Simulation summary

crystal; space group; functional; calculated Eg [eV]
rhombohedral ordered Mg0.5Cd0.5Se0.5Te0.5; R3m; HSE12; 2.07